DFT results

[hybrid DFT (HSE06)] BaSr3Mg2As3P (Cm) (remark: doubtful: it includes the strain energy of another functional's geometry): E_mix (ref. BaSr3Mg2As4 and BaSr3Mg2P4, both Cm) = -2.926 meV atom⁻¹